Calculated properties

r2SCAN-D4//ωB97X-D3(BJ) predicts that the gas-phase protolysis Si(CH3)3(N(CH3)2) + CH3OH → Si(CH3)2(N(CH3)2)(OCH3) + CH4 has an enthalpy of reaction at 298 K of -123.5 kJ/mol.
r2SCAN-D4//PBE0-D3(BJ) predicts that the gas-phase reaction AlMe2(NHiPr) → AlHMe2 + HN=CMe2 (remark: not checked against measurements) has a reaction enthalpy at 298 K of 177.0 kJ/mol.